Computed values

Formula	Space group	Case	Functional	Result
intermetallic Hf2FeCu	P4/mmm	(110) slab, 8.8-Å-thick slab	HSE06	DOS within ~0.2 eV of EF 0.492 states/eV per atom; near-EF spin polarization -10.43 %; highest spin moment of any atom 1.994 Bohr magnetons
indium selenide (In3Se4)	P-43m	Al_In defect, 8.33% Al-doped	PBEsol	mean dopant–neighbour distance over the 4 closest atoms 2.417 Å; relative change in volume per atom -1.354 %
scandium tin bismuth nitride (Sc4SnBiN2)	P-6m2	P_N defect, substituted fraction x = 1/8	r2SCAN	energy of substitution 1.5 eV
intermetallic BaMg2PtAu	Fmm2	-	r2SCAN	V/N 24 A^3/atom
L12 Au3Cu	-	Ta_Cu defect, substituted fraction x = 1/8	r2SCAN	energy of substitution 0.9 eV
intermetallic Ti5Nb5Mo2	C2/m	-	OFR2	DOS within ~0.4 eV of EF 1.438 states/eV per atom
Y3PdZn3Si2	P31m	neutral Zn vacancy, 27-atom cell	r2SCAN	average displacement of first-nearest-neighbor atoms away from the defect site 0.005 Å; maximum host-atom displacement Δr_max 0.113 Å
Ba4PbAt4	C2/m	(001) surface, 10.6 Å film	N12-SX	calculated minimum direct band gap 0.948 eV